Simulation summary

According to DFT (r2SCAN), BaPdTe2O6 (space group C2/c) (remark: doubtful: two programs disagree under PBEsol) has a lattice constant a of 8.518 Å and a lattice constant c of 16.16 Å.

According to DFT (r2SCAN), LaLuO$_{3}$ (space group P$\bar{6}$m2) has a lattice constant a of 6.100 Å, a lattice constant c of 3.100 Å, a density of 6.014 g/cm³ and a mean distance to the nearest neighbour of 2.298 Å.